formula	symmetry	theory	average nearest-neighbor distance at the 4-coordinate Na site [Å]
CuNa5O4	C2/m, #12	r²SCAN	2.299